Simulation summary

Task: estimate the HSE result for C on O's site with added H near the interface of amorphous SiO2 on β-Ga2O3(-201) (3.2 Å into β-Ga2O3 from interface 1) (remark: one site in one model; includes a wider rearrangement of the stack; an unsure charge correction; the passivant doesn't stay bonded at the defect; its depth differs with its charge; not checked against measurements).
Answer: binding energy (positive if bound) relative to interstitial H 5.2 Å into the β-Ga2O3 (Fermi level at mid-gap of β-Ga2O3) 2.29 eV